Simulation summary

crystal & space group & system & theory & remark & density of states within about 0.4 eV of the Fermi energy [states/eV per atom] \\
\hline
HfNi2Si2 & I4/mmm & Mn substituting for Ni, 1 in 10 & DFT-PBEsol & - & 0.557 \\
Y$_{5}$BSe$_{4}$ & I4/m & - & r²SCAN+SOC & - & 0.320 \\
MoSiGe & I4mm & - & DFT-PBEsol & - & 0.174 \\
Ca$_{3}$Pd$_{2}$Ag$_{7}$ & C2/m & V$_{Pd}^{×}$ center, supercell of 36 atoms & DFT-r2SCAN & - & 0.394 \\
B2 YbCd & - & Sn$_{Cd}$ center, site fraction 1/16 & DFT-r2SCAN & doubtful & 5.482 \\
Ba$_{3}$GaO$_{5}$ & I4/mcm & V$_{O}^{×}$ center (6-fold site), supercell of 36 atoms & OFR2 & - & 0.721 \\
titanium disulfide (TiS$_{2}$) & - & Ta$_{Ti}$ center in a sheet, doped with 11.1% tantalum & GFN1-xTB (tight binding) & - & 1.464 \\
CoAl$_{6}$Si$_{2}$ & P31m & V$_{Si}^{×}$ center, supercell of 27 atoms & DFT-r2SCAN & - & 0.307 \\